Simulation summary

When orthorhombic BaCaZnAs2 (110) (Cmc2_1) (4.2 Å film) is calculated with hybrid DFT (HSE06), the computed smallest direct gap is 1.787 eV.
When neutral Ru_La in tetragonal SrLaRu2Si2 (P4mm) (24-atom cell, from the pure elements) is calculated with PET-OMat-S (machine-learned potential), the formation energy is 3.6 eV.
We ran r2SCAN+rVV10 on AgPbAsS3 (P21/c) and found that its formation energy is -0.4 eV/atom.
We ran DFT (LDA) on 2H-YCuO2 (11-20) (7.0 Å film) and found that its ionization energy is 4.4 eV.